clean Ru(0001), reaction MoCl5 → MoCl4* + Cl* at a full inhibitor layer of trimethoxy(propyl)silane (bound by Si(nPr)(OMe)3 → SiC6H15O3* + ½ H2; 1.9 per nm²), less one molecule per cell,, 1.57 nm² surface unit cell by r2SCAN+rVV10 → Bader charge of the reacting Ru atom at the transition state 0.10 e, Bader charge of the reacting Mo atom at the transition state 1.40 e, Bader charge of the reacting Cl atom at the transition state -0.55 e
CoCp(CO)2 adsorbed on bare RuAl(110), molecular adsorbate, areal density 1.00 nm⁻² by r2SCAN+rVV10 → largest change in C-C bond length on adsorption 0.018 Å
clean Mo(110) compared with amorphous SiO2 with an OH density of 4.1 nm⁻², initial uptake of Mo(C6H6)2 after the inhibitor (dimethylamino)trimethylsilane (100 Pa; a layer with a one-molecule gap in each cell wherever it stays), precursor pressure of 10 Pa by transition-state theory on r2SCAN+rVV10 (no better than guessing on published processes) (remark: this method missed its lab check on sticking probabilities; first steps on ideal surfaces, not a film's selectivity; one patch of a glass that a learned potential made; the slab has a lower form; this approach missed its lab check on selectivity; uptake on Mo(110) may be too high; uptake on SiO2 is rough) → log10 of the uptake rate on Mo(110) over that on SiO2 (150 °C) 21.9, log10 of the uptake rate on Mo(110) over that on SiO2 (250 °C) 19.3
one adsorbed Cu atom at a step along the close-packed direction of Cu(100) with an alternating Cu–Al edge by r2SCAN+rVV10 (remark: this method missed its lab check on barriers; the added element's arrangement is assumed) → hopping barrier on the upper terrace 0.628 eV, hopping barrier along the step's foot 0.342 eV, barrier for descending the step by a hop, from its upper edge 0.752 eV, Ehrlich-Schwoebel barrier by a hop (descent saddle less terrace saddle) 0.113 eV, barrier for descending the step by exchange, from its upper edge 0.567 eV, Ehrlich-Schwoebel barrier by exchange (descent saddle less terrace saddle) -0.071 eV